Simulation summary

crystal; case; theory; minimum Cl(molecule)–W(surface) distance [angstrom]; percentage elongation of the most stretched Si-Cl bond of the adsorbate [%]; Bader net charge of the adsorbate [e]
clean W(110); chlorotrimethylsilane adsorbed, 1.13 nm² cell; r²SCAN+rVV10; 2.64; 3; -0.03